Calculated properties

According to DFT (r2SCAN), Ni3CoSi8 (C2/m) (under biaxial strain of -2% in the (100) plane) has a density of states within about 0.4 eV of the Fermi level of 0.153 states/eV per atom.